Within WC, a two-dimensional (2D) nanosheet of ordered GeTe0.5Se0.5 (remark: doubtful: it includes the strain energy of another functional's geometry) is found to have an alloy formation energy referenced to the corresponding GeSe and GeTe sheets of 12.53 meV per atom.